Computed values

| crystal | system | theory | remark | surface energy [J/m²] |
|---|---|---|---|---|
| (110) surface of non-polar orthorhombic (Pbcn) Hf0.5Zr0.5O2 | bare, lowest termination found | r2SCAN+rVV10 | not checked against measurements | 1.75 |
| monoclinic HfO₂ (P21/c) (1̄11) surface | bare, lowest termination found | r2SCAN+rVV10 | not checked against measurements | 1.50 |